With r2SCAN, we obtain for an ordered substitutional alloy with As occupying 1/16 of the Si sites in Si in No. 227 (cell formula Si₁₅As, SG F4̄3m, charge 0, tensile axis [111], other σ_ij = 0) a transverse strain ε_[11̄0] under an applied tensile strain of 15% of -1.9 %, a transverse strain ε_[11̄0] under an applied tensile strain of 17.5% of -2.0 %, a transverse strain ε_[11̄0] under an applied tensile strain of 20% of -2.0 % and a transverse strain ε_[11̄0] under an applied tensile strain of 22.5% of -1.9 %.